{"formula": "monoclinic Br₆Cs₂ErIn", "sg": "No. 15", "xc": "HSE06", "remark": "4f levels left out", "calculated band gap [eV]": 4.29}
{"formula": "Cr2Al", "sg": "P-3m1", "xc": "r2SCAN+rVV10", "calculated band gap [eV]": 0.00}
{"formula": "VPd5Se", "sg": "P4/mmm", "xc": "PBEsol", "calculated band gap [eV]": 0.00}
{"formula": "ZnFe2S4", "sg": "Pc", "xc": "r2SCAN", "calculated band gap [eV]": 1.06}
{"formula": "orthorhombic CdHg₂STe₂", "sg": "No. 36", "xc": "HSE06", "calculated band gap [eV]": 0.66}
{"formula": "tetragonal CrNb₉O₇", "sg": "No. 123", "xc": "r2SCAN", "calculated band gap [eV]": 0.00}
{"formula": "GaHfSbO6", "sg": "Pnc2", "xc": "r2SCAN+rVV10", "calculated band gap [eV]": 3.39}
{"formula": "orthorhombic BaCo₂O₃", "sg": "No. 43", "xc": "r2SCANh", "calculated band gap [eV]": 2.86}
{"formula": "rhombohedral Ga₃O₆Sc", "sg": "No. 146", "xc": "r2SCAN", "calculated band gap [eV]": 4.13}
{"formula": "triclinic Re₄Sb₂Se₁₁", "sg": "No. 1", "xc": "HSE06", "calculated band gap [eV]": 1.23}
{"formula": "monoclinic Ag₃PtSbTe₄", "sg": "No. 4", "xc": "r2SCAN+rVV10", "calculated band gap [eV]": 0.00}
{"formula": "tetragonal Al₄Ge₃", "sg": "No. 119", "xc": "r2SCAN", "calculated band gap [eV]": 0.00}
{"formula": "tetragonal PtS₂Zn", "sg": "No. 115", "xc": "r2SCAN+rVV10", "calculated band gap [eV]": 0.95}
{"formula": "Mn3PdGa8", "sg": "P4/mmm", "xc": "r2SCAN", "calculated band gap [eV]": 0.00}
{"formula": "cubic Cs₂H₆Pt", "sg": "No. 225", "xc": "HSE06", "calculated band gap [eV]": 4.89}
{"formula": "LaGa3O3", "sg": "Pc", "xc": "r2SCAN", "calculated band gap [eV]": 0.00}
{"formula": "Co7BeSi3", "sg": "R3m", "xc": "PBEsol", "calculated band gap [eV]": 0.00}
{"formula": "claudetite (arsenic trioxide)", "xc": "HSE06+D3", "calculated band gap [eV]": 5.04, "experimental value": "band gap 4.0 eV (monoclinic)"}
{"formula": "orthorhombic LiO₂Y", "sg": "No. 62", "xc": "r2SCAN", "calculated band gap [eV]": 5.31}
{"formula": "orthorhombic Cu₂OsTeTi₈", "sg": "No. 63", "xc": "HSE06+D3", "calculated band gap [eV]": 0.00}
{"formula": "orthorhombic BrCNa₂", "sg": "No. 71", "xc": "HSE06", "calculated band gap [eV]": 4.84}
{"formula": "rhombohedral Ba₂Cu₂Se₃", "sg": "No. 166", "xc": "r2SCAN", "calculated band gap [eV]": 0.98}
{"formula": "V7MnGa4N4", "sg": "P63mc", "xc": "r2SCAN", "calculated band gap [eV]": 0.00}
{"formula": "rhombohedral AsGaGe₂", "sg": "No. 160", "xc": "HSE06", "calculated band gap [eV]": 0.93}
{"formula": "monoclinic Au₂IrO₃", "sg": "No. 12", "xc": "r2SCAN", "calculated band gap [eV]": 0.00}
{"formula": "orthorhombic B₆CeFeMn", "sg": "No. 47", "xc": "HSE06", "calculated band gap [eV]": 0.00}
{"formula": "SrO2", "sg": "C2", "xc": "DD-RSH-CAM with spin-orbit coupling", "calculated band gap [eV]": 3.27}
{"formula": "trigonal Pd₃TiZn₂", "sg": "No. 164", "xc": "r2SCAN", "calculated band gap [eV]": 0.00}
{"formula": "Pd6SiB", "sg": "Pmc21", "xc": "r2SCAN", "calculated band gap [eV]": 0.00}
{"formula": "Mg3SiPN5", "sg": "P63mc", "xc": "r2SCAN+rVV10", "calculated band gap [eV]": 2.28}
{"formula": "Cs2TeI4Cl2", "sg": "C2/m", "xc": "HSE06", "calculated band gap [eV]": 2.19}
{"formula": "BaCrO3", "sg": "P4/mbm", "xc": "HSE06", "calculated band gap [eV]": 1.99}